Computed values

When WZ InP is calculated with PBEsol, the E_form is -0.22 eV per atom. Experiment gives InP (F-43m) a formation enthalpy of -88.7 kJ/mol, or -0.46 eV/atom (298 K). We ran r2SCAN on Ba₃Se₉Ti₂Zr [P4mm, no. 99] and found that its E_form is -1.73 eV per atom.